Simulation summary

DFT (r2SCAN) predicts that ordered Cd₀.₅Hg₀.₅S (R3m, no. 160) ((0001) biaxial strain, ε = +1.2%) has a strain energy of 2.041 meV per atom and a ⟨σ∥⟩ (tension positive) of 1.155 GPa. GFN1-xTB (tight binding) gives PbSi₅C₆ (P3m1, no. 156) ((0001) biaxial strain, ε = -3.6%) a strain energy of 46.69 meV per atom and a ⟨σ∥⟩ (tension positive) of -18.06 GPa. SevenNet-0 (machine-learned potential) gives CdMnSSe (Cm, no. 8) (-1.5% (001) biaxial strain, out-of-plane dimension fixed) a strain energy of 3.823 meV per atom and a ⟨σ∥⟩ (tension positive) of -1.602 GPa. MACE-MPA-0 (machine-learned potential) predicts that Na₂Hf₃Cl₈ (R3m, no. 160) ((112̄0) biaxial strain, ε = +1.5%) has a strain energy of 1.960 meV per atom and a ⟨σ∥⟩ (tension positive) of 0.849 GPa. PET-OMat-S (machine-learned potential) predicts that MnFe₃ (C2/m, no. 12) (+2% (001) biaxial strain, out-of-plane dimension fixed) has a strain energy of 6.626 meV per atom and a ⟨σ∥⟩ (tension positive) of 4.046 GPa. PET-OMAD-S (machine-learned potential) gives InAl₂Sb₃ (P3m1, no. 156) (+0.5% [11̄00] uniaxial strain) a strain energy of 0.188 meV per atom and a stress along the uniaxial loading direction (positive for tension) of 0.358 GPa. PET-OMat-S (machine-learned potential) predicts that rock-salt YN (Fm3̄m, no. 225) ((001) biaxial strain, ε = +0.8%) has a strain energy of 1.950 meV per atom and a ⟨σ∥⟩ (tension positive) of 2.606 GPa. SevenNet-l3i5 (machine-learned potential) gives Co₃O₄ (Fd3̄m, no. 227) ((111) biaxial strain, ε = -1.5%) (remark: not the ground state) a strain energy of 3.586 meV per atom and a ⟨σ∥⟩ (tension positive) of -3.989 GPa.